Calculated properties

formula, method, energy relative to wurtzite [meV per atom]
B1 CdO, RPA@r²SCAN, -60.09